Computed values

crystal; symmetry; functional; remark; result
BTeF; Amm2; rVV10; -; calculated electronic band gap 0.9 eV
SrV2PdSe8; P-3, No. 147; vdW-DF-cx; doubtful: the gap is so narrow that the bands may be inverted; me* 0.50 m₀